First-principles data

* α-quartz SiO$_2$, As$_{Si}$–H$_{i}$ pair, M$_{tot}$ = 0 μ_B at q = 0, M$_{tot}$ = 1 μ_B at q = -1: r2SCAN meta-GGA (remark: it has rearranged away from the named sites; one charge is never the lowest (negative U)) mass-weighted structural difference ΔQ = (Σ m$_i$ ΔR_i²)^½ between charge states 0 and -1 8.73 amu^½ Å, peak atomic displacement for the 0/-1 charge-state pair 1.08 angstrom
* Rh$_3$InPbS$_2$ (rhodium indium lead sulfide) in R$\bar{3}$m, no. 166, DFT-r2SCAN optimised crystal structure: r2SCAN + Boltzmann transport with a constant mean free path (remark: this method missed its lab check; the bands' parts of the mean Hall coefficient nearly cancel, so unequal scattering could change even its sign; so anisotropic that a polycrystal's value can lie far from the mean) single-band carrier concentration at 295 K from the absolute value of the mean R$_H$ 0.667 ×10²² cm⁻³, Hall mobility per nanometre of carrier mean free path (T = 295 K) 1.98 cm2/V·s
* 4H-SiC in P63mc, interstitial Fe, 4H polytype, charge -1, spin 1/2, about C1 symmetry, nucleus: Si with 4 C at 1.88 to 2.00 Å and 1 Fe at 2.22 Å, 2.22 Å from the atom with the most spin: PBEsol on HSE06 geometries (remark: the isotropic part lacks core polarization) ²⁹Si isotropic hyperfine coupling constant 4.60 MHz, anisotropic ²⁹Si hyperfine constant b (A∥ = a + 2b) -3.75 MHz
* hydroxylated anatase TiO$_2$(001) at a terminal OH coverage of 4.7 nm⁻², S atom (in C2H5S; bonded to C, and to Ti of the surface; accepting an H bond from O) of the adsorbed product of the step OH* + EtSH → SEt* + H2O, surface concentration Γ = 0.78 nm⁻²: r2SCAN+rVV10 (remark: the real surface's full reconstruction is left out; the product may have lower forms) d(S–C) 1.84 angstrom, length of the S-Ti bond to the substrate 2.33 angstrom, H···A distance as acceptor A in O–H···A 1.94 angstrom, vertical distance above the highest heavy atom of the adsorbate-free surface 0.6 angstrom
* Mg in place of one Si atom in the top plane of the Si-terminated C54-TiSi2(111) surface, axes a < b < c, Mg relaxes off the site: RPBE on rescaled rev-vdW-DF2 geometries (remark: the same calculation in rev-vdW-DF2 missed its lab check on pure metals; the clean surface is partly reconstructed) substitutional energy of Mg at the Si site (μ_Mg and μ_Si from the pure solids) 0.35 eV, ΔE$_{seg}$ (this site minus the equivalent site at 4.4 Å depth) -1.01 eV
* the aqueous conversion of [MoOF2(OH)(H2O)2] (distorted octahedral, doublet) to [MoOF2(OH)(H2O)] (trigonal bipyramidal, doublet), balanced by liquid water: PBE0-D3(BJ)/SMD//B3LYP-D4 with no outer waters (remark: not checked against measurements; a structure keeps a stray imaginary mode) ΔG° at 25 °C -3.9 kJ/mol
* Mo(110), with half a layer of O in threefold hollows (2×1), surface Mo atom (bonded to O and 10 Mo, and to C of the adsorbate; 1.2 Å below the adsorbate-free surface's top heavy atom) beside intact adsorbed 3-hexyne, coverage 0.89 per nm²: r2SCAN ΔSCF on r2SCAN+rVV10 geometries (remark: its lab check passed, but had no case like this; a bond of the surface opens) E$_B$(Mo 3d5/2) (E$_F$ = 0, calibrated to one experimental line) 227.95 eV, Mo 3d5/2 relative binding energy (substrate line set to zero) 0.06 eV, initial-state contribution to the Mo 3d5/2 core-level shift relative to the substrate peak 0.04 eV, final-state term of ΔE$_B$(Mo 3d5/2) relative to the substrate peak 0.02 eV
* Rh(CH$_3$)(CO)$_2$* → Rh(CO)$_2$* + CH$_3$* on Rh(211): optB88-vdW//rev-vdW-DF2 (remark: the same calculation in rev-vdW-DF2 missed its lab check) E$_{TS}$ − E$_{IS}$, with the adsorbed reactant as initial state 0.03 eV
* Si, V$_{Si}$–O$_{i}$ pair, charge -1, spin 1/2, about C2v symmetry, nucleus: Si with 4 Si at 2.36 to 2.37 Å, 3.97 Å from the atom with the most spin, mean of 2 alike: DD-PBE0 on HSE06 geometries net spin within the atom's Voronoi cell 0.025 electrons
* Mo/W$_2$B/Mo sandwich with bcc (110) leads and ~10 Å of melt-quenched W$_2$B, averaged over 3 small configurations, listed bottom upward, close-packed rows parallel: r2SCAN + Landauer transport (remark: this method missed its lab check on sharp joins of pure metals; a learned potential made the glass) specific resistance 2.41 fΩ m²
* vanadium on Mo's site beside O on S's site in free-standing monolayer 2H-MoS2: rev-vdW-DF2 (remark: a lower bound, as the guest's own compounds aren't counted; not checked against measurements) Mo-rich neutral formation energy relative to bcc V for V and gas-phase O$_2$ for O -2.59 eV, S-rich neutral formation energy relative to bcc V for V and gas-phase O$_2$ for O -3.93 eV
* Si2ON2 in Cmc21, C on N's site, in the growth that favours it most, with chemical potentials relative to the elements of 0 eV for C and -1.86 eV for N: r2SCAN with HSE06 band edges (remark: not checked against measurements) charge-state +1 formation energy (E$_F$ at the VB maximum) 1.59 eV, charge-state 0 formation energy (E$_F$ at the VB maximum) 1.94 eV, charge-state -1 formation energy (E$_F$ at the VB maximum) 4.74 eV, formation energy for E$_F$ in the middle of the band gap 1.43 eV
* Si$_3$N$_4$ in P6$_3$/m, no. 176, β-Si$_3$N$_4$-type phase, (10$\bar{1}$0)[$\bar{1}$2$\bar{1}$0] slip system, shear with all other strains free to relax: RPBE (remark: past the peak, where the crystal may have given way) shear stress based on instantaneous area at a shear strain γ of 26.2% 20.3 GPa
* gaseous WH3Cp: r2SCAN-D4//ωB97X-D3(BJ) (remark: a ground state's spin is unsure; strong spin-orbit coupling is left out) singlet–triplet energy difference (singlet minus triplet) 3.3 kJ/mol
* TiN(111) covered by 2/3 ML O + 1/3 ML OH, both on the N sites that continue the bulk lattice, Si atom (in C3H9Si; bonded to 3 C, and to O of the surface) of the adsorbed product of the step O-H* + SiMe3(NMe2) → O-SiMe3* + HNMe2, surface concentration Γ = 1.08 nm⁻²: r2SCAN ΔSCF on r2SCAN+rVV10 geometries (remark: not checked against measurements; an idealized termination; the product may have lower forms; the hole is probably overscreened in this small cell) core-level Si 2p3/2 binding-energy shift (relative to Si bonded to N and 3 C in gaseous SiMe3(NMe2), after adding the adsorbate-free surface's work function) -1.14 eV, final-state (screening) part of the Si 2p3/2 shift (relative to Si bonded to N and 3 C in gaseous SiMe3(NMe2), after adding the adsorbate-free surface's work function) -1.47 eV
* Ir in Fm$\bar{3}$m, no. 225, under uniaxial compression along [111], all other stress components relaxed: r2SCAN meta-GGA (remark: past the first instability in r2SCAN) compressive true stress σ$_{true}$ at 10% compressive strain 82.8 GPa, compressive true stress σ$_{true}$ at 12% compressive strain 97.1 GPa, compressive true stress σ$_{true}$ at 14% compressive strain 104.9 GPa, compressive true stress σ$_{true}$ at 14.5% compressive strain 105.5 GPa, compressive true stress σ$_{true}$ at 16% compressive strain 103.5 GPa, compressive true stress σ$_{true}$ at 18% compressive strain 41.5 GPa
* neutral Hf atom interacting with a neutral Bi atom in vacuum, CM-frame energies, classical scattering off the repulsive wall of the lowest electronic state found: scalar-relativistic MP2 (remark: not checked against measurements) elastic momentum-transfer cross section Q$_m$ at 100 eV 6.04 Å²
* homogeneous gas reaction in which HfI$_4$ and Al(CH$_3$)$_3$ swap ligands to yield Hf(CH$_3$)I$_3$ and Al(CH$_3$)$_2$I: transition-state theory with Eckart tunneling on PW6B95-D3(BJ)//ωB97X-D3(BJ) (remark: not checked against measurements; a lower saddle may exist; one step's saddle wasn't found in DFT; overstated, as the saddle lies below the reactants) log10 k$_{HPL}$ at 100 °C (k in cm³/molecule/s) -15.0, log10 k$_{HPL}$ at 200 °C (k in cm³/molecule/s) -14.9, log10 k$_{HPL}$ at 300 °C (k in cm³/molecule/s) -14.7, log10 k$_{HPL}$ at 400 °C (k in cm³/molecule/s) -14.6
* intermediate state of parallel-stacked bilayer InSe midway between the AbbA BccB and AbbA CaaC configurations, sites labeled bottom to top, uppercase for anions and lowercase for cations: DFT-LDA (remark: not checked against measurements) ΔE vs. AbbA BccB stacking 21.16 meV per unit cell, interlayer gap Δz between the interfacial atomic planes 3.035 angstrom
* gas-phase reaction Ga(tBu)3 + H2O → Ga(tBu)2(OH) + isobutane: ωB97M(2)//PBE0-D3(BJ) (remark: not checked against measurements) enthalpy of reaction at 298 K -110.4 kJ/mol
* an isolated pair of neutral As and Nb atoms, lowest electronic state found: scalar-relativistic r2SCAN HOMO level at 2.2 Å separation -4.97 eV
* amorphous In-Ga-Zn oxide (In:Ga:Zn = 1:3:2), In atom (bonded to 6 O at 2.04 to 2.27 Å), defect-free, quenched sample 5: r2SCAN with semicore states (remark: such values missed their lab check, which had only other elements; a learned potential made the glass) C_Q(¹¹⁵In) -133 MHz
* amorphous In-Ga-O with In:Ga = 1:1, O atom (bonded to 4 In; 2.68 Å from the defect) at an O vacancy holding two H (charge 0; as two H on metals; the missing O was bonded to 1 In and 2 Ga; nearest metals Ga at 1.8 Å, In at 2.1 Å, Ga at 2.9 Å, Ga at 3.0 Å and Ga at 3.3 Å): r2SCAN meta-GGA (remark: not checked against measurements; a learned potential made the glass; includes a lasting rearrangement of the glass; with the core hole its sign may differ) initial-state O 1s core-level binding energy shift relative to the O average in the defect-free film -0.35 eV, change in the atom's initial-state O 1s binding energy on introducing the defect -0.14 eV
* pristine copper (111) substrate, surface Cu atom (bonded to 9 Cu, and to Cl of the adsorbate; 0.1 Å above the adsorbate-free surface's top heavy atom; one of 2 alike) beside intact adsorbed MoO2Cl2, surface concentration Γ = 1.14 nm⁻²: PBEsol ΔSCF on r2SCAN+rVV10 geometries (remark: its lab check passed, but had no case like this; partly dissociated, with a bond stretched by over 18%; at best metastable, as a reacted form is lower) E$_B$(Cu 2p3/2) (E$_F$ = 0, calibrated to one experimental line) 932.55 eV, Cu 2p3/2 relative binding energy (substrate line set to zero) -0.26 eV